Task: estimate the r²SCAN result for VW2Ru9 in P4/mmm.
Answer: unscreened plasma energy of free electrons 7.20 eV, least unscreened plasma energy over polarisations 6.81 eV, lowest plasmon 10.24 eV, plasmonic quality −ε1/ε2 at 633 nm 0.17, sunlight absorbed by an opaque piece 27 % and daylight through a 10 nm film 9 %

Task: estimate the r²SCAN result for PdAu6In2 in C2/m.
Answer: unscreened plasma energy of free electrons 6.92 eV, least unscreened plasma energy over polarisations 6.23 eV, plasmonic quality −ε1/ε2 at 633 nm 1.1, sunlight absorbed by an opaque piece 25 %, daylight through a 10 nm film 36 % and width of hyperbolic range 0.00 eV

Q: What does r²SCAN give for ScMgRh4 in F-43m?
A: The unscreened plasma energy of free electrons is 4.66 eV, the lowest plasmon is 9.35 eV, the plasmonic quality −ε1/ε2 at 633 nm is 0.57, the sunlight absorbed by an opaque piece is 30 %, the daylight through a 10 nm film is 16 % and the mean interband ε2 from 800 to 2500 nm is 62.

Task: estimate the r²SCAN result for Sc3PtO in Cmcm.
Answer: unscreened plasma energy of free electrons 2.42 eV, least unscreened plasma energy over polarisations 1.70 eV, lowest plasmon 9.09 eV, plasmonic quality −ε1/ε2 at 633 nm 0.16, sunlight absorbed by an opaque piece 48 % and daylight through a 10 nm film 41 %

Q: What does r²SCAN give for Y3NiAl in Pnma?
A: The unscreened plasma energy of free electrons is 2.58 eV, the least unscreened plasma energy over polarisations is 1.78 eV, the lowest plasmon is 12.86 eV, the plasmonic quality −ε1/ε2 at 633 nm is 0.16, the sunlight absorbed by an opaque piece is 40 % and the daylight through a 10 nm film is 28 %.

Q: What does r²SCAN give for Cu3Sb2 in Ibam?
A: The unscreened plasma energy of free electrons is 6.55 eV, the least unscreened plasma energy over polarisations is 5.84 eV, the lowest plasmon is 15.50 eV, the plasmonic quality −ε1/ε2 at 633 nm is 0.71, the sunlight absorbed by an opaque piece is 28 % and the daylight through a 10 nm film is 30 %.

Q: What does r²SCAN give for Ti4WPd3 in P4/mmm?
A: The unscreened plasma energy of free electrons is 3.94 eV, the least unscreened plasma energy over polarisations is 2.82 eV, the lowest plasmon is 11.78 eV, the plasmonic quality −ε1/ε2 at 633 nm is 0.15, the sunlight absorbed by an opaque piece is 38 % and the daylight through a 10 nm film is 27 %.

Task: estimate the r²SCAN result for MgHfRuPt in F-43m.
Answer: unscreened plasma energy of free electrons 2.23 eV, lowest plasmon 14.34 eV, plasmonic quality −ε1/ε2 at 633 nm 0.08, sunlight absorbed by an opaque piece 42 %, daylight through a 10 nm film 35 % and mean interband ε2 from 800 to 2500 nm 55

Q: What does r²SCAN give for Sc2HfPd in P4/mmm?
A: The unscreened plasma energy of free electrons is 3.37 eV, the least unscreened plasma energy over polarisations is 2.20 eV, the lowest plasmon is 13.07 eV, the plasmonic quality −ε1/ε2 at 633 nm is 0.60, the sunlight absorbed by an opaque piece is 39 % and the daylight through a 10 nm film is 34 %.

Task: estimate the r²SCAN result for V2WRu9 in R3m.
Answer: unscreened plasma energy of free electrons 4.23 eV, lowest plasmon 10.71 eV, plasmonic quality −ε1/ε2 at 633 nm 0.06, sunlight absorbed by an opaque piece 29 %, daylight through a 10 nm film 8 % and width of hyperbolic range 0.00 eV

Q: What does r²SCAN give for CaLa3Ir2 in Ibam?
A: The unscreened plasma energy of free electrons is 2.48 eV, the least unscreened plasma energy over polarisations is 2.11 eV, the lowest plasmon is 11.40 eV, the plasmonic quality −ε1/ε2 at 633 nm is 0.08, the sunlight absorbed by an opaque piece is 49 % and the daylight through a 10 nm film is 43 %.

Task: estimate the r²SCAN result for BaMg2Ge2 in I4/mmm.
Answer: unscreened plasma energy of free electrons 1.99 eV, lowest plasmon 12.05 eV, sunlight absorbed by an opaque piece 54 %, daylight through a 10 nm film 24 %, width of hyperbolic range 0.00 eV and mean interband ε2 from 800 to 2500 nm 13

Q: What does r²SCAN give for Fe5Zn2Al in I4/mmm?
A: The unscreened plasma energy of free electrons is 4.71 eV, the lowest plasmon is 17.14 eV, the plasmonic quality −ε1/ε2 at 633 nm is 0.34, the sunlight absorbed by an opaque piece is 35 %, the daylight through a 10 nm film is 25 % and the width of hyperbolic range is 0.00 eV.

Q: What does r²SCAN give for BaCa6Mg6 in Immm?
A: The unscreened plasma energy of free electrons is 3.48 eV, the least unscreened plasma energy over polarisations is 3.21 eV, the lowest plasmon is 9.16 eV, the plasmonic quality −ε1/ε2 at 633 nm is 1.9, the sunlight absorbed by an opaque piece is 23 % and the daylight through a 10 nm film is 55 %.

Task: estimate the r²SCAN result for YSc2Pt2In3 in Amm2.
Answer: unscreened plasma energy of free electrons 4.05 eV, least unscreened plasma energy over polarisations 3.06 eV, lowest plasmon 12.60 eV, plasmonic quality −ε1/ε2 at 633 nm 0.30, sunlight absorbed by an opaque piece 38 % and daylight through a 10 nm film 25 %

Q: What does r²SCAN give for MnPd2Zn in I4/mmm?
A: The unscreened plasma energy of free electrons is 3.52 eV, the least unscreened plasma energy over polarisations is 3.40 eV, the plasmonic quality −ε1/ε2 at 633 nm is 0.15, the sunlight absorbed by an opaque piece is 37 %, the daylight through a 10 nm film is 17 % and the width of hyperbolic range is 0.00 eV.

Task: estimate the r²SCAN result for TiCoNiSi in F-43m.
Answer: unscreened plasma energy of free electrons 1.33 eV, lowest plasmon 19.07 eV, sunlight absorbed by an opaque piece 49 %, daylight through a 10 nm film 31 % and mean interband ε2 from 800 to 2500 nm 37

Q: What does r²SCAN give for NbVSi in Pnma?
A: The unscreened plasma energy of free electrons is 3.15 eV, the least unscreened plasma energy over polarisations is 2.71 eV, the lowest plasmon is 20.16 eV, the sunlight absorbed by an opaque piece is 43 %, the daylight through a 10 nm film is 22 % and the width of hyperbolic range is 0.00 eV.

Task: estimate the r²SCAN result for Ti3ZnIn2 in P4/mmm.
Answer: unscreened plasma energy of free electrons 3.68 eV, least unscreened plasma energy over polarisations 1.63 eV, lowest plasmon 14.12 eV, sunlight absorbed by an opaque piece 46 %, daylight through a 10 nm film 26 % and width of hyperbolic range 0.00 eV

Task: estimate the r²SCAN result for Sc2Co in I4/mcm.
Answer: unscreened plasma energy of free electrons 2.42 eV, least unscreened plasma energy over polarisations 1.61 eV, lowest plasmon 14.43 eV, plasmonic quality −ε1/ε2 at 633 nm 0.02, sunlight absorbed by an opaque piece 44 % and daylight through a 10 nm film 24 %

Task: estimate the r²SCAN result for Hf3Se4 in C2/m.
Answer: unscreened plasma energy of free electrons 2.43 eV, least unscreened plasma energy over polarisations 1.47 eV, lowest plasmon 2.10 eV, width of clear window above plasmon 0.00 eV, sunlight absorbed by an opaque piece 58 % and daylight through a 10 nm film 63 %

Q: What does r²SCAN give for BiSc6Se5 in C2/m?
A: The unscreened plasma energy of free electrons is 3.40 eV, the least unscreened plasma energy over polarisations is 2.79 eV, the lowest plasmon is 18.19 eV, the sunlight absorbed by an opaque piece is 51 %, the daylight through a 10 nm film is 59 % and the width of hyperbolic range is 0.00 eV.

Q: What does r²SCAN give for Sr2Au3 in Cmcm?
A: The unscreened plasma energy of free electrons is 3.99 eV, the least unscreened plasma energy over polarisations is 3.54 eV, the lowest plasmon is 7.65 eV, the plasmonic quality −ε1/ε2 at 633 nm is 0.35, the sunlight absorbed by an opaque piece is 47 % and the daylight through a 10 nm film is 46 %.

Task: estimate the r²SCAN result for ScZnGa2 in Cmcm.
Answer: unscreened plasma energy of free electrons 4.39 eV, least unscreened plasma energy over polarisations 4.08 eV, lowest plasmon 14.26 eV, sunlight absorbed by an opaque piece 42 %, daylight through a 10 nm film 18 % and width of hyperbolic range 0.00 eV